Calculated properties

Q: What does GGA-PBEsol give for cubic zirconium carbide (ZrC) in #225 (under uniaxial tension along [110], all other stress components relaxed) (remark: not checked against measurements; in r2SCAN an instability sets in before the peak)?
A: The engineering tensile strain at the peak stress is 30 %.

Q: What does r2SCAN+rVV10 give for the reaction O-H* + ZnMe2 → O-ZnMe* + CH4 (first ligand exchange) on hydroxylated α-Al2O3(0001), with 15.3 bridging OH per nm² (1.37 nm² cell) (remark: charges from the smooth valence density)?
A: The Bader charge of the reacting H atom at the transition state is 0.38 e, the Bader charge of the reacting Zn atom at the transition state is 1.07 e and the Bader charge of the reacting C atom at the transition state is -0.31 e.

Task: estimate the r2SCAN ΔSCF on r2SCAN+rVV10 geometries result for a Cl atom (in ClF; bonded to F) of reacted ClF3 (split into ClF2 (on Hf) and F (on Hf)) on amorphous HfO2 surface at a coverage of 6.7 F atoms per nm² (at a coverage of 0.84/nm²) (remark: not checked against measurements; one small patch, and a learned potential made the glass; the surface is metastable, as it has a lower form; other products may be lower).
Answer: initial-state part of the Cl 2p3/2 shift (relative to Cl bonded to 3 F in gaseous ClF3) -4.59 eV

Q: What does RPBE give for Mg grain-boundary diffusion in fcc Al along the Σ5 (310)[001] symmetric tilt boundary (remark: the same calculation in r2SCAN missed its lab check)?
A: The activation energy including any defect formation (along [001]) is 1.22 eV, the activation energy including any defect formation (along [1-30]) is 1.32 eV, the activation energy in the easiest direction minus the bulk's is 0.04 eV and the activation energy in the easiest direction minus the bulk's, plus the segregation energy is -0.45 eV.

Q: What does r2SCAN+rVV10//rev-vdW-DF2 give for the reaction cyclo[CH2CH2CH2CH2CH]* → cyclo[CH2CH2CH2CHCH]* + H* on Hf/N-terminated HfN(100) (remark: the same calculation in rev-vdW-DF2 missed its lab check)?
A: The activation barrier from the adsorbed reactant is 1.07 eV.

Q: What does ωB97X-D3(BJ) give for the pre-reaction complex of the gas-phase ligand exchange SiBr4 + AlI3 → SiBr3I + AlBrI2 (multiplicity: singlet)?
A: The entropy at 298 K and 1 bar relative to the separated reactants is -157.6 J/(mol K) and the total Hirshfeld charge on the first reactant's atoms is 0.25 e.

Q: What does HSE give for La on Bi's site in rhombohedral Bi2Te3 in R-3m (remark: this method missed its lab check)?
A: The only stable charge is 0.00 e.

Task: estimate the LC-ωPBE-D3(BJ)/SMD//B3LYP-D4 result for the Br2-induced oxidation in water of the Ge–Si linkage in a GeH2(SiH3)–SiH3 cluster representing SiGe (oxidation in a single elementary step, 1 molar etchant, 3 more waters included explicitly) (remark: this method missed its lab check; the change with temperature is unreliable; ωB97M-V's barriers for Ge and SiGe are far above those from measured etch rates).
Answer: log10 of the Eyring rate per bond in s⁻¹ (80 °C, 1 mol/L of etchant) -7.0

Task: estimate the rev-vdW-DF2 result for Al(CH3CH(CH2)CH3)(Me-amd) adsorbed on Al/Cu-terminated θ-CuAl2(101) (Me-amd: N,N'-dimethylacetamidinate).
Answer: net Bader charge on the adsorbate 0.37 e, work function change on adsorption (one adsorbate per 1.88 nm²) -0.86 eV and highest harmonic wavenumber of the adsorbate 3049 cm-1

Task: estimate the r2SCAN+rVV10//rev-vdW-DF2 result for scission of surface-bound SiFCH3 into surface-bound CH3 and SiF on the Co/Si termination of CoSi2(110) (remark: the same calculation in rev-vdW-DF2 missed its lab check).
Answer: activation barrier from the adsorbed reactant 0.94 eV

Q: What does RPBE on rescaled r2SCAN geometries give for the point defect S_i in cubic platinum dialuminide (PtAl2) in #225 (host Pt forced off its site and replaced there by S, exposed to 1 bar H2S + 1 bar H2, compound formation suppressed) (remark: not checked against measurements; the lowest interstitial has a host atom off its site, which may take a high barrier to reach; in the undisturbed crystal it would dissolve less, bind to vacancies much more strongly and perhaps move faster)?
A: The log10 of the solubility in S atoms per host atom (100 °C) is -7.0, the log10 of the solubility in S atoms per host atom (400 °C) is -4.6 and the log10 of the solubility in S atoms per host atom (800 °C) is -3.4.

Q: What does DD-r2SCAN give for the point defect Ir_Ga in zinc-blende gallium arsenide in #216 (energetically preferred configuration in each charge state) (remark: the spin is unsure)?
A: The lowest principal value of the elastic dipole (positive if it expands the crystal) (charge 0) is -4.7 eV, the middle principal value of the elastic dipole (positive if it expands the crystal) (charge 0) is 0.9 eV and the highest principal value of the elastic dipole (positive if it expands the crystal) (charge 0) is 0.9 eV.

Q: What does LDA give for Sc/P co-doped tetragonal HfO2 (P42/nmc) with 9.38% Sc and 9.38% P on the cation sites (fully relaxed Hf26Sc3P3O64 supercell, one special quasi-random structure) (remark: the same calculation in r2SCAN+rVV10 missed its lab check; the tetragonal cell is distorted, and is tetragonal only on average)?
A: The energy relative to the polar Pca21 phase is -127.5 meV per formula unit.

Q: What does LAK on r2SCAN geometries give for an In atom (bonded to 6 O; to 5 O without the defect; 2.67 Å from the defect) at an O vacancy (charge 0; the missing O was bonded to 2 In and 1 Ga; nearest metals Ga at 1.6 Å, In at 1.7 Å, In at 2.7 Å, In at 2.9 Å and Ga at 3.4 Å) in amorphous In-Ga oxide (In:Ga = 1:2) (remark: such values missed their lab check, which had only other elements; a learned potential made the glass)?
A: The quadrupole coupling C_Q of ¹¹⁵In is -313 MHz.

Q: What does r²SCAN give for H_i in a-In-Al-Zn-O (In:Al:Zn = 3:1:2) (q = -1, O–H group with O–Zn = 2.20 Å, O–In = 2.21, 2.32 Å, H···O = 1.67 Å to the next O) (remark: a learned potential made the glass; this method's wavenumbers just missed their lab check)?
A: The harmonic O-H stretch wavenumber is 3126 cm-1, the O-H bond length is 0.994 Å and the Bader charge of H is 0.63 e.

Q: What does r2SCAN on HSE06 geometries give for a nearest-neighbor Mn_Ga–Sc_Ga pair in wurtzite gallium nitride (charge +2, spin 1, about Cs symmetry, nucleus: N with 1 Mn at 1.80 Å and 3 Ga at 2.04 Å, 1.8 Å from the atom with the most spin, mean of 2 alike)?
A: The quadrupole coupling eQVzz/h of ¹⁴N is 0.94 MHz and the net spin on the atom (in its Voronoi cell) is -0.019 electrons.